DFT results

Mo₃Ru₂Ni (space group P6̄m2)
functional: HSE
N(E) within ~0.4 eV of EF: 0.628 states/eV per atom

Ti₃Cu₂O (space group P4₁32), neutral Cu vacancy, 24-site supercell
functional: r²SCAN
average displacement of first-nearest-neighbor atoms away from the defect site: 0.031 Å
largest displacement magnitude among host-lattice atoms: 0.139 Å

V3Mo (space group Fm-3m), neutral V vacancy (next to 8 V), 32-atom cell, V-rich
functional: PET-OMAD-S (machine-learned potential)
defect formation energy: 2.57 eV

PdCrO4 (space group I41md)
functional: GGA-PBEsol
N(E) within ~0.4 eV of EF: 0.445 states/eV per atom
spin polarisation in the vicinity of the Fermi level: 42.93 %
largest atomic spin magnetic moment: 1.593 μB

Ca₃MgS₄ (space group Cmmm)
functional: r²SCAN
isotropic shear modulus μ (Hill approximation): 43.72 GPa
polycrystalline Young's modulus (Hill): 107.2 GPa
νH: 0.226
vL (polycrystal): 6.895 km/s
shear sound speed (polycrystalline): 4.103 km/s
Debye temperature from elastic wave velocities: 484.1 K

LaPd₄Se₂ (space group P4₂/mnm), Ba incorporated on the La sublattice, 1-in-4 replacement
functional: HSE
N(E) within ~0.4 eV of EF: 0.389 states/eV per atom

HfZrTa₂Si₂ (space group I4mm), (100) surface plane, d_slab = 9.5 Å
functional: HSE
N(E) within ~0.2 eV of EF: 0.630 states/eV per atom

ordered Mg₀.₅Zn₀.₅O (space group Pmc2₁), neutral interstitial H, 32-atom cell, chemical potentials of the pure elements
functional: r²SCAN
defect formation energy: 2.00 eV

Ni31Si12 (space group P321), neutral Ni vacancy (site 2 of 8), 43-atom cell, Si-rich
functional: AM05
remark: doubtful: it includes the strain energy of another functional's geometry
defect formation energy: 0.78 eV

Hf4Ni2AsP (space group P-1)
functional: r²SCAN
atomic volume: 16.6 Å^3/atom

ScGa₁₁Ge₆O₃₀ (space group P1)
functional: OFR2
remark: doubtful: it includes the strain energy of another functional's geometry
energy of mixing ΔE_mix (reference states: Sc₂GeO₅ and Ga₂GeO₅, both in space group C2/c): 7.573 meV atom⁻¹

Pd₂AsSe (space group P2₁/c), (001) surface plane, d_slab = 8.5 Å
functional: r2SCAN+rVV10
remark: doubtful: it includes the strain energy of another functional's geometry
specific surface energy: 1.07 J/m2

Ti2PBi (space group P63/mmc)
functional: mBEEF
N(E) within ~0.4 eV of EF: 0.506 states/eV per atom

V₂CO (space group Cmcm)
functional: GGA-PBEsol
N(E) within ~0.4 eV of EF: 0.678 states/eV per atom

2H-BaNiO3 (space group P63/mmc), Mo substituting for Ni, 12.5% Mo
functional: r²SCAN
computed largest gap near EF: 0.795 eV
computed E_LUMO − E_HOMO: 0.795 eV

Co₂In₂SnSb (space group Cm)
functional: HSE
computed bandgap energy: 0.00 eV

LiNbO3-type ZnGeO3 (space group R3c), Rh substituting for Ge, 1 in 8
functional: SevenNet-0 (machine-learned potential)
substitution energy E_sub: 2.99 eV

CoPt3Ni2 (space group C2/m), (100) surface, 19.4 Å film
functional: r²SCAN
net magnetic moment μ: 0.83 μ_B/atom

La2NiAl4Ge2 (space group I4/mmm), Y substituting for La, 1 in 8
functional: optB88-vdW
N(E) within ~0.4 eV of EF: 0.444 states/eV per atom

NbMoWPt₂Si₆ (space group Cm)
functional: optB88-vdW
N(E) within ~0.4 eV of EF: 0.475 states/eV per atom

MgTiN₂ (space group R3̄m)
functional: PET-OMat-S (machine-learned potential)
atomic volume: 10.0 Å^3/atom

orthorhombic BaCu₂Se₂
functional: MACE-MPA-0 (machine-learned potential)
E_f: -0.89 eV atom⁻¹

InGa₅Al₂N₈ (space group C222), neutral Ga vacancy (site 2 of 3), 32-atom cell, chemical potentials of the pure elements
functional: r2SCAN+rVV10
defect formation energy: 7.42 eV

In₃BiTe₄ (space group I4/mmm), (100) surface plane, d_slab = 9.4 Å
functional: HSE
N(E) within ~0.2 eV of EF: 0.486 states/eV per atom

Ti2RhS4 (space group C2/m)
functional: PET-MAD-S 1.6 (machine-learned potential)
remark: without LO-TO splitting
top zone-centre optical mode: 357 1/cm

WMoSe₃Te (space group P6̄m2), As incorporated on the Se sublattice (site 2 of 3), 1-in-18 replacement
functional: rVV10
computed largest gap near EF: 0.279 eV
computed E_LUMO − E_HOMO: 0.000 eV

GaBP2 (space group P3m1), (11-20) surface, 3.5 Å film
functional: HSE
ionization potential: 5.98 eV

KAgC₂ (space group P4/mmm)
functional: SOGGA11-X
computed largest gap near EF: 4.883 eV
computed E_LUMO − E_HOMO: 4.883 eV

Pt₄Ni (space group I4/m), (110) surface plane, d_slab = 12.9 Å
functional: r²SCAN
N(E) within ~0.2 eV of EF: 1.214 states/eV per atom
spin polarisation in the vicinity of the Fermi level: -22.99 %
largest atomic spin magnetic moment: 1.090 μB

Hf₆In₂N (space group P3̄m1)
functional: GGA-PBEsol
E_f: -0.56 eV atom⁻¹

Zr₄C₂SbS (space group P6̄m2), (112̄0) surface plane, d_slab = 8.5 Å
functional: SG4
E_vac − EF: 3.48 eV

TeP₂O₆Cl₂ (space group P3̄)
functional: SevenNet-0+D3(BJ) (machine-learned potential)
E_f: -1.61 eV atom⁻¹